Br on the O site (BrO) in β-cristobalite O₂Si (I4̄2d) (1 in every 16 substituted) was studied in PBEsol, where its net spin magnetisation per cell equals 1 μ_B and its largest local magnetic moment (spin contribution) equals 0.082 μ_B.

Within LDA, a neutral Cd vacancy in a sheet of CdZn2Se3 (36-atom cell) is found to have a WF of 6.10 eV.

Within r2SCAN, TlCrF₆ (thallium chromium fluoride) (R3̄) is found to have a largest local magnetic moment (spin contribution) of 2.833 μ_B.

Within HSE06, Br₂K₄O (I4/mmm) is found to have an E_f of -1.54 eV per atom.

Within r2SCAN, Cu on the Ga site (CuGa) in GaAs (gallium arsenide) (1 in every 16 substituted) is found to have an energy of substitution of 1.96 eV.

Within r2SCAN, NdAlH₆ (neodymium aluminum hydride) (R3̄m) is found to have a total magnetic moment per atom of 0.38 μB per atom.

Within r2SCAN+rVV10, AlCNb₂ MAX phase is found to have a N(E) within ~0.4 eV of EF of 0.352 states/eV per atom.

A neutral Ge vacancy in BaPd2Ge (P63/mmc) (32-atom cell, from the pure elements) was studied in r2SCAN, where its energy of formation equals 2.33 eV.

The (100) surface plane of HfWS₄ (hafnium tungsten sulfide) (P2₁) (d_slab = 11.3 Å) was studied in HSE06 (remark: doubtful: the gap is so narrow that the bands may be crossed or inverted), where its computed Eg^dir equals 0.188 eV.

Ba₂PSb₂Sc₂ (100) (I4/mmm) (d_slab = 12.3 Å) was studied in r2SCAN+SOC, where its N(E) within ~0.2 eV of EF equals 0.595 states/eV per atom.

Within OFR2, intermetallic Ca₂HfIr₃ (P6₃/mmc) (remark: doubtful: it includes the strain energy of another functional's geometry) is found to have an E_f of -0.64 eV per atom.

BaCoSe2O8 (C2/m) was studied in PBEsol (remark: doubtful: the cell isn't fully relaxed), where its E_f equals -1.23 eV per atom.